DFT results

| Formula | Space group | Functional | Remark | E$_{form}$ [eV per atom] |
|---|---|---|---|---|
| CsCdBiBr$_6$ (cesium cadmium bismuth bromide) | P312 | PBEsol | - | -1.18 |
| InBi$_4$Te$_7$ (indium bismuth telluride) | P$\bar{3}$m1 | r2SCAN+SOC | doubtful: it includes the strain energy of another functional's geometry | -0.21 |
| MgAgSb | I-4c2 | AM05 | doubtful: it includes the strain energy of another functional's geometry | -0.23 |
| Au$_6$InBi$_5$ intermetallic | R32 | r2SCAN | - | -0.05 |
| MgCdZnTe3 | Imm2 | r2SCAN+D3(BJ)+SOC | doubtful: it includes the strain energy of another functional's geometry | -0.67 |
| Li$_2$PtBr$_6$ (lithium platinum bromide) | P$\bar{3}$1m | MACE-MPA-0+D3(BJ) (machine-learned potential) | - | -1.13 |
| Nb$_2$FeNiSn$_2$ intermetallic | I$\bar{4}$2d | HSE06 | - | -0.11 |
| TiTaN (titanium tantalum nitride) | P3m1 | LDA | doubtful: it includes the strain energy of another functional's geometry | -1.39 |
| Ca$_2$ZrPt$_3$Ge$_4$ (calcium zirconium platinum germanide) | P$\bar{4}$m2 | LDA | doubtful: it includes the strain energy of another functional's geometry | -0.81 |
| MgLa2Zn | Fm-3m | PET-MAD-S 1.6 (machine-learned potential) | - | -0.18 |
| Sc4ZrRh5 | P4/mmm | MACE-MPA-0 (machine-learned potential) | - | -0.97 |
| LiSr$_4$Nb$_3$O$_{12}$ (lithium strontium niobium oxide) | Im$\bar{3}$m | LDA | doubtful: it includes the strain energy of another functional's geometry | -3.20 |
| V$_6$Cr$_5$Al intermetallic | Immm | HSE06 | - | 0.26 |
| Ta$_2$NbVN$_4$ (tantalum niobium vanadium nitride) | P$\bar{6}$m2 | r2SCAN+rVV10 | doubtful: it includes the strain energy of another functional's geometry | -1.38 |
| NaSrAs | F-43m | optB88-vdW | doubtful: it includes the strain energy of another functional's geometry | -0.92 |
| TiMoC (titanium molybdenum carbide) | R3m | r2SCAN+SOC | - | -0.48 |